hydroxylated wurtzite ZnO(0001), with 5.6 bridging OH per nm², surface Zn atom (bonded to 3 O, and to O of the adsorbate; 1.3 Å below the adsorbate-free surface's top heavy atom; one of 2 alike) beside intact adsorbed CO2, coverage 0.92 per nm²; HSE06 ΔSCF on r²SCAN+rVV10 geometries (remark: the slab has an unscreened polarization field; the slab's own field lowers the top's lines by roughly 0.2 eV against the substrate's; a bond of the surface opens); ΔE_B(Zn 2p3/2) relative to the substrate line 0.17 eV